Q: What does DFT-PBE give for TiP-type ZrAs (P63/mmc) (started as P63/mmc)?
A: The energy of formation is -1.2 eV/atom.

In experiments on SnS2 (P-3m1), the formation enthalpy is -153.55 kJ/mol, or -0.53049 eV/atom (298 K).
Task: estimate the LAK result for 4H-SnS₂ (P6₃mc) (remark: doubtful: it includes the strain energy of another functional's geometry).
Answer: energy of formation -0.5 eV/atom

Q: What does DFT-PBEsol give for P1 Ta1 (P6̄m2)?
A: The energy of formation is -1.0 eV/atom.

Q: What does PET-OMat-S (machine-learned potential) give for Ge1 Pb14 Sn1 (P4̄2m)?
A: The energy of formation is 0.3 eV/atom.

Measurements on Si1 Zr1 (orthorhombic) find a formation enthalpy of -35.4 kcal/mol.
Q: What does DFT-r2SCAN give for Si1 Zr1 (Fm3̄m)?
A: The energy of formation is -0.8 eV/atom.

Q: What does PBE+U give for F3 Ni1 O9 V5 (Cm)?
A: The energy of formation is -2.5 eV/atom.

Measurements on ZrO2 (monoclinic, P21/c) find a formation enthalpy of -261.5 kcal/mol (298 K).
Q: What does DFT (LDA) give for orthorhombic-I ZrO₂?
A: The energy of formation is -3.9 eV/atom.

Task: estimate the PET-OMat-S (machine-learned potential) result for a two-dimensional (2D) nanosheet of Sb1 Se4 V1.
Answer: energy of formation -0.4 eV/atom

Q: What does PET-OMat-S (machine-learned potential) give for Ga5AlAs6 (C222)?
A: The energy of formation is -0.4 eV/atom.

Task: estimate the DFT-PBE result for Al1 In1 N3 Sc1 (I4mm).
Answer: energy of formation -0.8 eV/atom

Task: estimate the revTPSS result for Fe3 Ni3 Sn2 (P6̄m2) (remark: doubtful: it includes the strain energy of another functional's geometry).
Answer: energy of formation -0.1 eV/atom

Task: estimate the DFT-PBEsol result for Ca1 Hg1 Pb1 Se3 (P6̄) (remark: doubtful: it includes the strain energy of another functional's geometry).
Answer: energy of formation -0.4 eV/atom